Simulation summary

SiH2Br2* ⟶ SiH2Br* + Br* on the Si-terminated ZrSi2(021) surface (c < a < b) by rev-vdW-DF2 (remark: the saddle is mainly another motion than the bond's breaking) -> Br–Si distance in the transition state, breaking bond 2.29 Å, ν‡ (magnitude of the imaginary frequency, fixed slab) 31 cm-1, q_Bader(ads) at the TS -0.23 e, change in forward activation energy on including zero-point energy -0.04 eV
MoSi2(110) surface step SiH2Br2(a) → SiH2Br(a) + Br(a) (tetragonal phase, Mo/Si-terminated) by rev-vdW-DF2 (remark: it probably has a faster way to split; the saddle is mainly another motion than the bond's breaking) -> Br–Si distance in the transition state, breaking bond 3.57 Å, ν‡ (magnitude of the imaginary frequency, fixed slab) 26 cm-1, q_Bader(ads) at the TS -0.83 e, change in forward activation energy on including zero-point energy 0.02 eV